crystal	case	theory	remark	lowest single-hop migration barrier of F, charge +1 [eV]
F dopant at the O site of amorphous In-Zn-O with cation ratio In:Zn = 5:1	mean over sites	HSE06 (relaxed in HSE06)	a learned potential made the glass; not checked against measurements; a lower hop is often missed; one hop doesn't show how mobile it is; the sites that gave a value needn't be typical	1.54